Calculated properties

1. Cl4Fr2Ge (I4/mmm): rMS-RPBEl calculated band gap 2.01 eV
2. KZrPO5 (C2/c): hybrid DFT (HSE06) calculated band gap 5.59 eV
3. LaCoGa3 (I4mm): PBEsol+DMFT calculated band gap 0.00 eV
4. CN2Nb3 (I4/mmm): vdW-DF-C09 calculated band gap 0.00 eV
5. CaCrMnP2 (I-4m2), -3% biaxial strain in the (100) plane: hybrid DFT (HSE06) calculated band gap 0.00 eV
6. Ba2Al (I4/mmm): hybrid DFT (HSE06) calculated band gap 0.00 eV
7. AgPd (P4/mmm), 3 + 3 superlattice: HSE12s calculated band gap 0.00 eV
8. sodium cadmium phosphate (I-4), (100) plane strained biaxially by -1.5%: hybrid DFT (HSE06) calculated band gap 4.93 eV
9. Ga3Ta2Zn (R-3m): hybrid DFT (HSE06) calculated band gap 0.00 eV
10. IrW (I41/amd): DFT (LDA) calculated band gap 0.00 eV
11. MgRh4Y (F-43m): hybrid DFT (HSE06) calculated band gap 0.00 eV
12. AgAuPt2 (P2/m), (001) plane strained biaxially by +2%: DFT (PBEsol) calculated band gap 0.00 eV
13. CrIr6Ti (P4/mmm): DFT (PBEsol) calculated band gap 0.00 eV
14. B1 hafnium carbide, +0.5% axial strain in the [110] direction: hybrid DFT (HSE06) calculated band gap 0.00 eV
15. CdFe2Ti8Zn (I4/mmm), -0.75% axial strain in the [001] direction: r²SCAN+rVV10 calculated band gap 0.00 eV
16. B3CV6 (Amm2), using the Mo6B3C cell parameters: r²SCAN+SOC calculated band gap 0.00 eV